Calculated properties

r²SCAN gives the (210) face of Au₂LuMgSn₂ (space group P-4m2) a γ_surf of 1.19 J m-2.

r²SCAN gives the (211) face of Si₃Tc₅ (space group I4/mcm) a γ_surf of 2.32 J m-2.

r2SCAN+rVV10 gives the (41-50) face of NF₃ (nitrogen trifluoride) (space group R3m) a γ_surf of 0.08 J m-2.

r²SCAN gives the (0001) face of CaHf₂LuN₄ (space group R-3m) a γ_surf of 1.75 J m-2.